Simulation summary

Within HSE06@PBE, AlGaLu2O6 (C2/m) is found to have a computed band-gap energy of 5.14 eV.
Within PBE+D3(BJ), a two-dimensional structure of ordered AlTe0.5Se0.5 (R3m) (number of layers: 2) is found to have an average nearest-neighbor distance of 2.550 angstrom, an out-of-plane distance between the outermost atoms of 13.36 angstrom and a mean spacing of neighbouring layers of 8.340 angstrom.
HgSbTe2 (P-6m2) was studied in DFT (PBE), where its cell parameter a equals 5.277 angstrom, its unit cell dimension c equals 6.236 angstrom, its crystallographic density D_x equals 6.378 g/cm³, its average nearest-neighbor distance equals 3.046 angstrom and its minimum distance between any two atoms equals 3.046 angstrom.
Within DFT (PBE), the (10-10) surface of GaN (film thickness 5.6 Å) is found to have an average nearest-neighbor distance of 1.861 angstrom, an extent of the slab's atomic coordinates along the surface normal of 3.692 angstrom and a minimum distance between any two atoms of 1.835 angstrom.
Within DFT-LDA, the (11-20) surface of KBrF6 (R-3) (film thickness 7.6 Å) (remark: doubtful: it includes the strain energy of another functional's geometry) is found to have a specific surface energy of 0.15 J/m^2.
Within r2SCAN meta-GGA, the (010) surface of Al2Ba3Si2 (Immm) (film thickness 7.7 Å) (remark: doubtful: it includes the strain energy of another functional's geometry) is found to have a specific surface energy of 0.83 J/m^2.
Within revPBE, a neutral Hf vacancy in HfZrGeSiO8 (I-4) (48-atom cell, from the pure elements) (remark: doubtful: it includes the strain energy of another functional's geometry) is found to have a defect formation energy of 16.72 eV.
Within r2SCAN meta-GGA, the (110) surface of Ti2MnCo (P4/mmm) (8.4 Å film) (remark: doubtful) is found to have a DOS within ~0.2 eV of E_F of 0.645 states/eV per atom, a spin polarization around the Fermi energy of -18.39 % and a maximum spin magnetic moment on a single atom of 3.181 μ_B.
Within DFT (PBE), Ni2B (I4/mcm) (remark: doubtful: it includes the strain energy of another functional's geometry) is found to have a heat of formation of -0.28 eV per atom. In experiments on it, the formation enthalpy is -63.8 kJ/mol (tetragonal, 298 K).
Within DFT (PBE), the (110) surface of zinc-blende AlN (film thickness 9.3 Å) (remark: doubtful: it includes the strain energy of another functional's geometry) is found to have a specific surface energy of 2.29 J/m^2.
Be3SrO4 (P-62c) was studied in HSE06@PBE, where its computed largest E_g near the Fermi energy equals 5.639 eV and its computed energy gap between occupied and unoccupied states equals 5.639 eV.
Within PBE+D3(BJ), a substitutional Sc impurity at the Nb site in WNbS4 (P-6m2) (doped with 25% scandium) is found to have a cell parameter a of 3.247 angstrom, a unit cell dimension c of 12.00 angstrom, an average of the 6 shortest interatomic distances from the doping site of 2.505 angstrom and a ΔV/V (per-atom volumes) of 1.594 %.
Sn4RbCsCl5Br5 (P1) was studied in DFT (PBEsol) (remark: doubtful), where its hole effective mass m_h* harmonically averaged over directions equals 2.517 m0.
A sheet of HfSeTe (P3m1) (3 layers) was studied in PBE+D3(BJ) (remark: doubtful), where its workfunction equals 4.86 eV.
Within DFT (PBEsol), Ni2MgO3 (P-3m1) is found to have a cell parameter a of 2.958 angstrom, a unit cell dimension c of 7.002 angstrom, a crystallographic density D_x of 5.935 g/cm³, an average nearest-neighbor distance of 2.065 angstrom and a minimum distance between any two atoms of 2.055 angstrom.
InCdNb6 (Pm-3) was studied in DFT (PBEsol), where its crystallographic density D_x equals 9.024 g/cm³, its average nearest-neighbor distance equals 2.693 angstrom, its cell parameter a equals 5.246 angstrom, its mean interatomic distance between indium and its 12 nearest neighbouring atoms equals 2.935 angstrom and its mean interatomic distance between cadmium and its 12 nearest neighbouring atoms equals 2.930 angstrom.